Crystal, Space group, System, Functional, Remark, Result
Sr2AlNbO6, Fm-3m, "Au substituting for Al, 1 in 4", MS-PBEl, doubtful: it includes the strain energy of another functional's geometry, energy of substitution 10.2 eV
AgZnHgGaS₂Se₂, Cm, -, SevenNet-0 (machine-learned potential), -, average volume per atom 25 Å³/atom
Cs₂SbOF₅, I4mm, -, PBEsol, doubtful, harmonic mean of the directional hole effective masses 3.221 m_0
Rb₅H₃Cl₂(100) slab, C2/m, 18.7 Å thick, HSE06, -, surface energy per unit area 0.2 J/m2